β1-NiZn, +3% axial strain along [100] at fixed cross-section; PET-OMat-S (machine-learned potential); elastic strain energy 6.836 meV/atom; uniaxial tensile stress (negative in compression) 5.806 GPa
ordered Hf0.5Ti0.5Se2 (P-3m1, #164), under uniaxial strain of +2% in the [11-20] direction; r2SCAN+D3(BJ); elastic strain energy 3.128 meV/atom; uniaxial tensile stress (negative in compression) 2.232 GPa
SnGe7 (Pmm2), +1.6% biaxial strain in the (001) plane, other dimensions held; GFN1-xTB (tight binding); elastic strain energy 5.882 meV/atom; mean in-plane stress σ∥ (positive = tensile) 2.256 GPa
Ti8Al4CN3 (P-3m1, #164), ε_biax = +1.5% in the (10-10) plane, all other strains zero; PET-OMat-S (machine-learned potential); elastic strain energy 6.571 meV/atom; mean in-plane stress σ∥ (positive = tensile) 5.003 GPa
TaSiCSn (Pmm2, #25), ε_biax = -2.4% in the (001) plane, all other strains zero; PET-OMat-S (machine-learned potential); elastic strain energy 17.41 meV/atom; mean in-plane stress σ∥ (positive = tensile) -7.127 GPa
ordered AlAs0.75Sb0.25 (R3m, #160), ε_biax = +1% in the (0001) plane; PET-OMAD-S (machine-learned potential); elastic strain energy 1.962 meV/atom; mean in-plane stress σ∥ (positive = tensile) 1.274 GPa
ZrSn4S10 (P-3m1, #164), ε_biax = -0.8% in the (0001) plane; vdW-DF; elastic strain energy 1.324 meV/atom; mean in-plane stress σ∥ (positive = tensile) -1.059 GPa
Y3Ni6Si2 (Im-3m, #229), under uniaxial strain of +2.4% in the [111] direction; SevenNet-0 (machine-learned potential); elastic strain energy 3.946 meV/atom; uniaxial tensile stress (negative in compression) 3.372 GPa
GeSe2, ultrathin sheet, biaxial in-plane strain ε = +3.2%; PBEsol; elastic strain energy 20.68 meV/atom; mean in-plane 2D stress (positive = tensile) 2.665 N/m
Cu3Au-type TiPt3, ε_biax = -2.4% in the (001) plane; MEAM (force field); elastic strain energy 16.68 meV/atom; mean in-plane stress σ∥ (positive = tensile) -7.681 GPa
2H-AlN, ε_biax = -2.4% in the (0001) plane, all other strains zero; LDA; elastic strain energy 22.34 meV/atom; mean in-plane stress σ∥ (positive = tensile) -14.50 GPa
W4Mo3 (Fmm2, #42), under uniaxial strain of -2% in the [010] direction; PET-MAD-S 1.6 (machine-learned potential); elastic strain energy 5.866 meV/atom; uniaxial tensile stress (negative in compression) -5.867 GPa
CsRbZrF6 (P-3m1, #164), under uniaxial strain of -0.75% in the [1-100] direction; MACE-MPA-0 (machine-learned potential); elastic strain energy 0.090 meV/atom; uniaxial tensile stress (negative in compression) -0.186 GPa
chalcopyrite CdSiAs2, ε_biax = +4.5% in the (001) plane; PBE; elastic strain energy 21.48 meV/atom; mean in-plane stress σ∥ (positive = tensile) 2.932 GPa
ordered Mg0.75Zn0.25O (C2/m, #12), ε_biax = +1.5% in the (001) plane; PET-OMat-S (machine-learned potential); elastic strain energy 3.825 meV/atom; mean in-plane stress σ∥ (positive = tensile) 4.049 GPa
Mg14SnSb (Amm2, #38), ε_biax = +1.2% in the (001) plane; PBEsol (remark: doubtful); elastic strain energy 1.708 meV/atom
LiPb2O6I (Fm-3m), +1.5% biaxial strain in the (111) plane; PBE; elastic strain energy 2.357 meV/atom; mean in-plane stress σ∥ (positive = tensile) 2.068 GPa
ordered ZnSe0.5Te0.5 (P3m1, #156), ε_biax = +1.5% in the (11-20) plane, all other strains zero; LDA; elastic strain energy 4.865 meV/atom; mean in-plane stress σ∥ (positive = tensile) 2.044 GPa
ordered Mg0.5Zn0.5O (Cm, #8), ε_biax = -3% in the (001) plane, all other strains zero; PBEsol; elastic strain energy 22.59 meV/atom; mean in-plane stress σ∥ (positive = tensile) -10.45 GPa
CuSnO2 (P4mm), +3% uniaxial strain along [100], other dimensions held; LDA (remark: doubtful); elastic strain energy 7.775 meV/atom
Mo2Ru3Ag3 (Amm2, #38), +5.4% [001]/[010] shear strain; MACE-MPA-0 (machine-learned potential); elastic strain energy 5.375 meV/atom; tangential stress 2.126 GPa
MgSnSi2O7 (C2, #5), +3.38% [001]/[010] shear strain; rigid-ion Morse (force field); elastic strain energy 3.707 meV/atom; tangential stress 3.153 GPa
SnSi11 (C222), -1.6% biaxial strain in the (001) plane; PBEsol (remark: doubtful); elastic strain energy 6.100 meV/atom
BaSrIrO4 (I4mm, #107), ε_biax = +2.4% in the (001) plane, all other strains zero; MACE-MPA-0 (machine-learned potential); elastic strain energy 12.39 meV/atom; mean in-plane stress σ∥ (positive = tensile) 5.150 GPa